Computed values

the reaction RuCp2* → Ru(Cp)* + (Cp)* on Ru(10-15) precovered with 11.8 H per nm², 1.69 nm² cell by rev-vdW-DF2 (remark: this method missed its lab check on clean surfaces' barriers; an adsorbate's ring lies on the surface, and has nearly left its metal) → activation barrier from the adsorbed reactant 0.14 eV
transfer of one hydrogen atom from CH₃CH₂I* to the surface, leaving CH₂CH₂I*, on Rh(111) initially covered with 1.9 EtCp groups/nm², lateral cell area: 1.57 nm² by RPBE//rev-vdW-DF2 (remark: the barrier may be too high, as the path starts above the reactants' lowest state; only an estimate, as no saddle converged; a reactant or product has no intact minimum; further bonds break past the saddle) → activation barrier from the adsorbed reactant 1.60 eV